Calculated properties

According to PBEsol ΔSCF on r2SCAN+rVV10 geometries, a surface Mo atom (bonded to O and 10 Mo, and to O of the adsorbate; 1.1 Å below the adsorbate-free surface's top heavy atom) beside reacted HCOOH (split into CHO2 (on Mo) and H (on O)) on Mo(110), with half a layer of O in threefold hollows (2×1) (coverage 0.89 per nm²) (remark: other products may be lower) has a core-level Mo 3d5/2 binding energy (from the Fermi level, calibrated to one measured line) of 228.23 eV and a core-level Mo 3d5/2 binding-energy shift (relative to the substrate's own line) of 0.34 eV.